Simulation summary

## ordered Ba1.25Sr0.75Au (space group No. 8)
DFT (PBEsol) results
remark: doubtful
Ba2Au–Sr2Au mixing energy (P-3m1 endmembers as reference): 1.516 meV atom⁻¹